## NbVCr4 in Pmma, 2 + 2 superlattice
DFT-r2SCAN results
mean nearest-neighbour (NN) distance of vanadium for a coordination number of 16: 2.824 Å